Simulation summary

Crystal, Case, Functional, Valence band maximum below the vacuum level [eV]
w-BN, "(10-10) surface, film thickness 4.4 Å", PW91, 5.86